{"formula": "Al2B3P5", "sg": "Cm", "case": "(010) surface, 3.4 Å film", "xc": "PBEsol", "surface energy γ [J m⁻²]": 0.86}
{"formula": "Cd₅HgS₃Te₃", "sg": "P3m1", "xc": "PET-OMat-S (machine-learned potential)", "elastic constant C44 [GPa]": 10.82, "polycrystalline Poisson's ratio ν (Hill average)": 0.355}
{"formula": "ScAgO2", "sg": "P63/mmc", "case": "neutral Ag-on-Sc antisite, 32-atom cell", "xc": "HSEsol", "remark": "doubtful", "net μ_spin per cell [Bohr magnetons]": 0.500, "maximum site-projected spin moment [Bohr magnetons]": 0.214}
{"formula": "GeSn₂SiO₈", "sg": "Pmmm", "xc": "PBE", "me* [mₑ]": 0.21}
{"formula": "AuSbTe₂", "sg": "R3m", "case": "Pb_Au defect, 1 in 7", "xc": "LDA", "remark": "doubtful: it includes the strain energy of another functional's geometry", "substitutional energy [eV]": -0.35}
{"formula": "WMo₂S₆", "sg": "Cm", "case": "V_S (q = 0) defect (site 5 of 6), 27-atom cell", "xc": "HSE06@PBE", "remark": "doubtful", "theoretical largest eigenvalue gap in the neighborhood of the Fermi level [eV]": 0.748}
{"formula": "MnP-type NiSi", "sg": "Pnma", "case": "(100) surface, 10.2 Å film", "xc": "PBEsol", "mean nearest-neighbour (NN) spacing [angstrom]": 2.264, "slab thickness d between the centres of the outermost atoms [angstrom]": 9.200, "separation of the closest pair of atoms [angstrom]": 2.227}
{"formula": "WMo₂", "sg": "I4/mmm", "case": "(001) surface, 4.7 Å film", "xc": "PBE", "DOS near EF (about ±0.2 eV) [states/eV per atom]": 1.996}